- VCoSi (vanadium cobalt silicide) (space group Pnma, #62), (001) facet, film thickness 6.8 Å: BLYP (remark: doubtful: it includes the strain energy of another functional's geometry) E_surf 2.31 J/m^2
- AgBiOSe (space group P4/nmm), (101) surface, 7.3 Å film: HSE06 nearest-neighbor distance averaged over all atoms 2.445 Å, geometric slab thickness excluding atomic radii 7.069 Å, closest atom–atom distance 2.105 Å